monoclinic Pa$_{2}$W$_{3}$Si$_{4}$ (space group #14); r2SCAN meta-GGA; relative surplus of electronic states immediately below the Fermi energy over those immediately above 0.00 %; density of states on the low-DOS side of the Fermi energy 0.80 per eV per atom
Ti2Ni3As4 (space group P3m1); r2SCAN+rVV10; cell volume per atom 15.3 Å^3/atom
cubic VGe (space group #198); r2SCAN meta-GGA; D$_{calc}$ 7.23 g/cm^3; decomposition energy ΔE$_{d}$ (compound minus competing phases) 75 meV/atom; atomization energy per atom 4.54 eV atom⁻¹; density of states at the Fermi energy 0.46 per eV per atom
cubic NaMg$_{2}$ (space group #227); r2SCAN meta-GGA; calculated band-gap energy 0.00 eV
trigonal MgSn$_{3}$As$_{2}$Br$_{2}$ (space group #164); r2SCAN+rVV10; decomposition energy ΔE$_{d}$ (compound minus competing phases) 35 meV/atom
triclinic Ga$_{2}$SiO$_{3}$ (space group #2); r2SCAN meta-GGA; calculated band-gap energy 0.00 eV
MgAl2Sb2Se4 (space group P-3m1); HSE06 hybrid DFT; calculated band-gap energy 0.94 eV
rhombohedral InNbO$_{3}$ (space group #160); the learned potential PET-MAD, at its own relaxed structure and not DFT's; mean atomic volume of the MLFF-optimized structure 13.26 Å^3/atom; formation energy from a machine learning potential at its own optimized geometries -2.194 eV atom⁻¹; MLIP energy above competing phases (MLIP-relaxed structures) 158 meV/atom
orthorhombic YAg$_{2}$ScO$_{4}$ (space group #57); r2SCAN meta-GGA; enthalpy of formation -2.48 eV atom⁻¹
trigonal MnCr$_{2}$VTe$_{6}$(10$\bar{1}$0) surface (space group #162); r2SCAN meta-GGA; surface energy γ 0.56 J/m2
Cd2VO3(PO4) (space group P21); HSE06, on r2SCAN's cells; pressure coefficient dE_g/dp of the HSE06 bandgap 15 meV per GPa; HSE06 hydrostatic gap deformation potential ∂E$_{g}$/∂ln V -1.44 eV
trigonal Ba$_{3}$Sc$_{4}$O$_{9}$ (space group #163); HSE06 hybrid DFT; cell volume per atom 14.3 Å^3/atom
hexagonal Au$_{2}$Si$_{3}$Bi (space group #194); r2SCAN meta-GGA; cell volume per atom 20.7 Å^3/atom
monoclinic Au$_{2}$RuTe$_{3}$ (space group #6); r2SCAN+rVV10; cell volume per atom 22.6 Å^3/atom
triclinic YCoTiI$_{7}$ (space group #2); r2SCAN+U+rVV10; calculated band-gap energy 0.97 eV
trigonal Al$_{3}$C$_{2}$N (space group #156); r2SCAN meta-GGA; D$_{calc}$ 3.02 g/cm^3; decomposition energy ΔE$_{d}$ (compound minus competing phases) 99 meV/atom; atomization energy per atom 5.71 eV atom⁻¹
monoclinic Tl$_{2}$HgCd$_{3}$Te$_{5}$ (space group #8); r2SCAN+rVV10; decomposition energy ΔE$_{d}$ (compound minus competing phases) 27 meV/atom; atomization energy per atom 2.38 eV atom⁻¹
NiAs-type MgS; r2SCAN meta-GGA; shear elastic modulus 49 GPa; E 121 GPa
orthorhombic Li$_{2}$FeF$_{4}$ (space group #65); r2SCAN+U; calculated band-gap energy 2.61 eV
triclinic K$_{2}$Cd$_{4}$MnO$_{4}$(ClO$_{4}$)(OH)$_{8}$ (space group #2); HSE06 hybrid DFT; calculated E$_{g}$^SOC 1.63 eV
In3WO6 (space group Cm); r2SCAN meta-GGA; D$_{calc}$ 6.36 g/cm^3; decomposition energy ΔE$_{d}$ (compound minus competing phases) 47 meV/atom; atomization energy per atom 5.04 eV atom⁻¹; density of states at the Fermi energy 0.08 per eV per atom
cubic ZrRuSb(110) surface (space group #216); r2SCAN meta-GGA; E$_{vac}$ − E$_{F}$ 3.91 eV
monoclinic ZnNiSb$_{2}$S$_{5}$ (space group #6); r2SCAN+rVV10; cell volume per atom 23.4 Å^3/atom
orthorhombic SrZnSn$_{5}$ (space group #36); r2SCAN meta-GGA; D$_{calc}$ 5.82 g/cm^3; decomposition energy ΔE$_{d}$ (compound minus competing phases) 55 meV/atom; atomization energy per atom 3.01 eV atom⁻¹; density of states at the Fermi energy 0.04 per eV per atom
orthorhombic ZnVN$_{2}$(100) surface (space group #33); r2SCAN meta-GGA; E$_{vac}$ − E$_{F}$ 4.12 eV
orthorhombic TaMn$_{6}$Pd(010) surface (space group #38); r2SCAN meta-GGA; surface energy γ 1.75 J/m2
BiMg3O5 (space group P-1), no spin; r2SCAN+rVV10; calculated band-gap energy 0.00 eV
tetragonal MnO$_{2}$ (space group #87); r2SCAN meta-GGA; enthalpy of formation -1.99 eV atom⁻¹ [measured: MnO2 (Braunstein): formation enthalpy -520 kJ/mol (298 K)]
CaOs2O6 (space group Pnma); r2SCAN meta-GGA; enthalpy of formation -1.70 eV atom⁻¹
trigonal LaInGa$_{2}$O$_{6}$ (space group #162); r2SCAN meta-GGA; cell volume per atom 13.6 Å^3/atom
orthorhombic LaVP$_{2}$ (space group #54); r2SCAN+rVV10; cell volume per atom 20.5 Å^3/atom
triclinic Zr$_{2}$GeO$_{6}$ (space group #2); r2SCAN meta-GGA; cell volume per atom 10.8 Å^3/atom